* HfWV2O8 (space group Cmmm), no spin: PBE mean density of states in a window of roughly ±0.4 eV centred on E_F 0.784 states/eV per atom, total energy referenced to the ferromagnetically initialised calculation 346.3 meV per V atom
* CrWO4 (space group #71), shear strain of +1.5% between the [001] and [010] directions: LDA mean density of states in a window of roughly ±0.4 eV centred on E_F 0.216 states/eV per atom, largest local magnetic moment (spin contribution) 2.502 μ_B
* ordered Hf0.25Ti0.75Si2 (space group #44), shear strain of +4.5% between the [001] and [010] directions: PBEsol mean density of states in a window of roughly ±0.4 eV centred on E_F 0.298 states/eV per atom
* ordered Zr0.75Ti0.25N (space group #123): r2SCAN mean density of states in a window of roughly ±0.4 eV centred on E_F 0.374 states/eV per atom
* Hg2Sb2Te5 (space group #156), P3m1 ordering, 29% unlike pairs: LDA mean density of states in a window of roughly ±0.4 eV centred on E_F 0.431 states/eV per atom
* Sn7Ir5 (space group #107), uniaxial [001] strain of +1.5%: PBE (remark: doubtful) mean density of states in a window of roughly ±0.4 eV centred on E_F 0.371 states/eV per atom
* ReMo3Te8 (space group #25): r2SCAN+rVV10 mean density of states in a window of roughly ±0.4 eV centred on E_F 0.217 states/eV per atom
* CSi5 (space group #187), under biaxial strain of -0.5% in the (0001) plane: GFN1-xTB (tight binding) mean density of states in a window of roughly ±0.4 eV centred on E_F 0.149 states/eV per atom, strain energy per atom 0.603 meV/atom, mean in-plane stress σ_∥ (positive = tensile) -1.001 GPa